First-principles data

MgZn2-type ZrRu2 by r2SCAN → superconducting temperature at other mu star (0.10) 9.5 K, superconducting temperature at other mu star (0.16) 5.9 K
Y3MgRh4 in R-3m, no. 166 by r2SCAN → superconducting temperature at other mu star (0.10) 0.00 K, superconducting temperature at other mu star (0.16) 0.00 K
MoPt2 in Immm, no. 71 by PBEsol with spin–orbit coupling → superconducting temperature at other mu star (0.10) 1.2 K, superconducting temperature at other mu star (0.16) 0.23 K
WAlB MAB phase by r2SCAN → superconducting temperature at other mu star (0.10) 0.00 K, superconducting temperature at other mu star (0.16) 0.00 K
YNi2P2 in I4/mmm by r2SCAN → superconducting temperature at other mu star (0.10) 0.00 K, superconducting temperature at other mu star (0.16) 0.00 K
TaIrGa in P-62m, no. 189 by PBEsol with spin–orbit coupling → superconducting temperature at other mu star (0.10) 1.4 K, superconducting temperature at other mu star (0.16) 0.32 K
HfCuSn in P63mc by PBEsol with spin–orbit coupling → superconducting temperature at other mu star (0.10) 0.00 K, superconducting temperature at other mu star (0.16) 0.00 K
ordered Ta0.5Nb0.5C in P4/mmm, no. 123 by PBEsol with spin–orbit coupling → superconducting temperature at other mu star (0.10) 12 K, superconducting temperature at other mu star (0.16) 7.1 K
CaGa2 in P63/mmc, no. 194 by r2SCAN → superconducting temperature at other mu star (0.10) 0.00 K, superconducting temperature at other mu star (0.16) 0.00 K
ScRh2Al in Fm-3m, no. 225 by r2SCAN → superconducting temperature at other mu star (0.10) 0.00 K, superconducting temperature at other mu star (0.16) 0.00 K
BiNiSe in P213, no. 198 by r2SCAN → superconducting temperature at other mu star (0.10) 0.00 K, superconducting temperature at other mu star (0.16) 0.00 K
La2Y2Rh3 in I213, no. 199 by r2SCAN → superconducting temperature at other mu star (0.10) 1.8 K, superconducting temperature at other mu star (0.16) 0.83 K